Computed values

Al5N4As (Cm) by r2SCAN meta-GGA => unit-cell parameter a 5.537 Å, b 16.82 Å, length of lattice vector c 3.171 Å